beta-tungsten monoboride, ε_[010] = +2.4%, uniaxial; optB88-vdW; electronic density of states near the Fermi level (within about 0.2 eV) 0.418 states/eV per atom; average Fermi velocity 6.579 10⁵ m/s; ΔE vs. the undeformed cell 5.283 meV atom⁻¹; stress along the uniaxial loading direction (positive for tension) 6.478 GPa
cubic CrMoV2 (space group F-43m, #216), +3% biaxial strain in (001), no Poisson relaxation; DFT (LDA); electronic density of states near the Fermi level (within about 0.2 eV) 0.898 states/eV per atom; average Fermi velocity 4.823 10⁵ m/s; ΔE vs. the undeformed cell 39.20 meV atom⁻¹; average in-plane stress (σxx + σyy)/2 (tensile > 0) 15.45 GPa
Ti2C (space group Cmcm), on the lattice of Ti2O; DFT-PBEsol; electronic density of states near the Fermi level (within about 0.2 eV) 0.596 states/eV per atom; unscreened plasma energy averaged over polarisation directions 3.838 eV; direction-averaged ρλ 11.59 10⁻¹⁶ Ω m²
monoclinic Al2GaZn2 (space group P2/m, #10), constrained to the Mg2GaAl2 lattice; DFT-r2SCAN; electronic density of states near the Fermi level (within about 0.2 eV) 0.378 states/eV per atom; unscreened plasma energy averaged over polarisation directions 10.16 eV; direction-averaged ρλ 6.744 10⁻¹⁶ Ω m²